| Compound | System | Functional | Remark | High-frequency dielectric constant along a | ε^∞_bb | Clamped-ion dielectric constant in the c direction |
|---|---|---|---|---|---|---|
| anatase cell of 8 TiO2 units with 1 Sc and 1 Ta occupying Ti positions | space group P-42m, lowest-energy configuration sampled, fully relaxed at zero pressure, a ≤ b in the parent anatase frame | GGA-PBEsol | the same calculation in PBEsol on the r2SCAN+rVV10 structure missed its lab check | 6.32 | 6.32 | 5.71 |
| (001) MgO/CaO superlattice in the rock-salt structure | 2/2 cation monolayers per period, no external stress, P4/nmm phase, a ≤ b in pseudocubic notation | GGA-PBEsol | the same calculation in PBEsol on the r2SCAN+rVV10 structure missed its lab check | 3.69 | 3.69 | 3.58 |
| rutile TiO2 with 1 Zr for Ti in 16 formula units | stress-free, space group Fmmm, the ideal rutile cell's axes a ≤ b | DFT-LDA | the same calculation in PBEsol on the r2SCAN+rVV10 structure missed its lab check | 7.26 | 7.26 | 8.60 |
| AgTaO3 (perovskite) | stress-free R-3c crystal, a ≤ b ≤ c along the pseudocubic cell edges | PBEsol on r2SCAN+rVV10 geometries | this method missed its lab check | 6.85 | 6.85 | 6.89 |
| perovskite SrHfO3 with 4 Ca for Sr in 8 formula units | one quasi-random cell, stress-free, space group Pm, pseudocubic axes a ≤ b ≤ c | GGA-PBEsol | the same calculation in PBEsol on the r2SCAN+rVV10 structure missed its lab check | 4.41 | 4.44 | 4.48 |
| Ga/Cl co-substituted anatase TiO2 with 1 Ga on the Ti sublattice and 1 Cl on the O sublattice per 16 f.u. | minimum-energy configuration among those examined, symmetry P1, at zero applied stress, ideal anatase axes ordered a ≤ b | GGA-PBEsol | the same calculation in PBEsol on the r2SCAN+rVV10 structure missed its lab check | 6.62 | 6.54 | 6.07 |
| TiO2 in the anatase structure with Ti-site substitution of 4 Te per 8 f.u. | single stress-free SQS cell, P1, axes as in undistorted anatase, a ≤ b | GGA-PBEsol | the same calculation in PBEsol on the r2SCAN+rVV10 structure missed its lab check; the anatase cell is partly reconstructed; functionals give different forms of the anatase cell | 5.96 | 5.62 | 5.90 |
| a (001) superlattice of rutile TiO2 and ZrO2 | 3 and 3 cation planes in turn, stress-free, space group Amm2, the ideal rutile cell's axes a ≤ b | GGA-PBEsol | the same calculation in PBEsol on the r2SCAN+rVV10 structure missed its lab check | 5.85 | 5.85 | 6.74 |
| Sr-substituted rocksalt MgO (2 Sr_Mg per 16-f.u. cell) | one quasi-random cell, stress-free, space group Fmmm, pseudocubic axes a ≤ b ≤ c | GGA-PBEsol | the same calculation in PBEsol on the r2SCAN+rVV10 structure missed its lab check | 3.41 | 3.41 | 3.41 |
| rutile TiO2 with 1 Hf for Ti in 8 formula units | (110) film clamped to the lattice of MoO2, space group Cm, the ideal rutile cell's axes a ≤ b | PBEsol on r2SCAN+rVV10 geometries | this method missed its lab check; for one orientation of the dopants | 6.14 | 6.14 | 7.65 |
| rutile TiO2 with 2 Ti replaced by Al and 1 oxygen vacancy in a supercell of 16 formula units | (101) epilayer commensurately strained on RuO2, most stable atomic arrangement identified, sp. gr. P1, crystallographic axes of ideal rutile | DFT-LDA | the same calculation in PBEsol on the r2SCAN+rVV10 structure missed its lab check; the rutile cell can't hold a distortion that may lower it; for one orientation of the dopants | 6.42 | 6.24 | 7.71 |
| TiO2 in the anatase structure with Ti-site substitution of 2 Si per 8 f.u. | stress-free C2/m structure, one SQS configuration, indexed on the ideal anatase cell with a ≤ b | PBEsol on r2SCAN+rVV10 geometries | this method missed its lab check | 5.92 | 6.00 | 5.75 |